Computed values

formula	symmetry	case	theory	result
Hf2ZrN2	R3m	nitrogen-site oxygen (site 1 of 2), 1 in 14	r2SCAN+D3(BJ)-ATM	density of states within about 0.4 eV of the Fermi level 0.541 states/eV per atom
PtZn7	Fm-3m	-	r2SCAN+SOC	density of states within about 0.4 eV of the Fermi level 0.242 states/eV per atom
HfTiMoNi	F-43m	neutral nickel on the titanium site, 32-atom cell	r2SCAN+rVV10	density of states within about 0.4 eV of the Fermi level 0.693 states/eV per atom
CoNi7	P-6m2	neutral boron at an interstitial site, 24-atom cell	optPBE-vdW	density of states within about 0.4 eV of the Fermi level 1.473 states/eV per atom; spin polarisation near the Fermi level -63.14 %; net spin moment of the cell 15.54 μB; largest spin moment on one atom 1.715 μB
LaAg2Al3	P6/mmm	Zr substituting for La, 1 in 9	GGA-PBEsol	density of states within about 0.4 eV of the Fermi level 0.316 states/eV per atom
Pt8Cu	I4/mmm	-	r²SCAN	density of states within about 0.4 eV of the Fermi level 1.210 states/eV per atom
HfZrNbN3	P-6m2	hafnium-site tin, 1 in 8	HSE	density of states within about 0.4 eV of the Fermi level 0.194 states/eV per atom
CaAu10Ag2	P-1	Zn substituting for Ag, 1 in 4	GAM	density of states within about 0.4 eV of the Fermi level 0.276 states/eV per atom
Hf2IrAl3	P63/mmc	-	GGA-PBEsol	density of states within about 0.4 eV of the Fermi level 0.822 states/eV per atom
W2Mo8AlNi	P-1	-	WC	density of states within about 0.4 eV of the Fermi level 0.860 states/eV per atom
Ti2FePd9	P4/mmm	-	GGA-PBEsol	density of states within about 0.4 eV of the Fermi level 0.626 states/eV per atom; spin polarisation near the Fermi level -25.89 %; largest spin moment on one atom 3.425 μB
Pt3NiSe8	R-3m	platinum-site gold, 1 in 12	vdW-DF3-opt2	density of states within about 0.4 eV of the Fermi level 0.325 states/eV per atom